{"compound": "4H-SiC", "space_group": "P63mc, no. 186", "system": "chlorine–aluminum defect pair (Cl_C–Al_Si), energetically preferred configuration in each charge state", "method": "HSE", "remark": "not checked against measurements", "change in defect formation energy at -1.5% volumetric strain under hydrostatic deformation, charge state +2, Fermi level at the VBM [meV]": 272, "change in defect formation energy at +1.5% volumetric strain under hydrostatic deformation, charge state +2, Fermi level at the VBM [meV]": -269, "formation enthalpy change of the defect in charge state +2 with -2% equibiaxial strain in the (001) plane, Fermi energy at the valence-band edge [meV]": 938, "formation enthalpy change of the defect in charge state +2 with +2% equibiaxial strain in the (001) plane, Fermi energy at the valence-band edge [meV]": -588, "strain-induced shift in formation energy for the lowest-energy defect orientation, uniaxial stress along [100], -1% strain, q = +2, E_F = E_VBM [meV]": 286, "strain-induced shift in formation energy for the lowest-energy defect orientation, uniaxial stress along [100], +1% strain, q = +2, E_F = E_VBM [meV]": -84}
{"compound": "wurtzite GaN", "space_group": "P63mc", "system": "O on N's site next to Sn on Ga's site, in its lowest form at each charge", "method": "HSE", "remark": "the pair may not be bound; not checked against measurements", "change in defect formation energy at -1.5% volumetric strain under hydrostatic deformation, charge state +2, Fermi level at the VBM [meV]": 154, "change in defect formation energy at +1.5% volumetric strain under hydrostatic deformation, charge state +2, Fermi level at the VBM [meV]": -149, "formation enthalpy change of the defect in charge state +2 with -2% equibiaxial strain in the (001) plane, Fermi energy at the valence-band edge [meV]": 459, "formation enthalpy change of the defect in charge state +2 with +2% equibiaxial strain in the (001) plane, Fermi energy at the valence-band edge [meV]": -168, "strain-induced shift in formation energy for the lowest-energy defect orientation, uniaxial stress along [100], -1% strain, q = +2, E_F = E_VBM [meV]": 149, "strain-induced shift in formation energy for the lowest-energy defect orientation, uniaxial stress along [100], +1% strain, q = +2, E_F = E_VBM [meV]": -9}
{"compound": "diamond cubic Si", "system": "selenium–vacancy pair (V_Si–Se_Si), energetically preferred configuration in each charge state", "method": "HSE", "change in defect formation energy at -1.5% volumetric strain under hydrostatic deformation, charge state +1, Fermi level at the VBM [meV]": -118, "change in defect formation energy at +1.5% volumetric strain under hydrostatic deformation, charge state +1, Fermi level at the VBM [meV]": 92, "formation energy relative to the unstrained crystal at -2% biaxial strain in the (001) plane, most stable orientation, defect charge +1, Fermi energy at the valence band edge [meV]": -386, "formation energy relative to the unstrained crystal at +2% biaxial strain in the (001) plane, most stable orientation, defect charge +1, Fermi energy at the valence band edge [meV]": 175, "strain-induced shift in formation energy for the lowest-energy defect orientation, uniaxial stress along [110], -1% strain, q = +1, E_F = E_VBM [meV]": -140, "strain-induced shift in formation energy for the lowest-energy defect orientation, uniaxial stress along [110], +1% strain, q = +1, E_F = E_VBM [meV]": 11}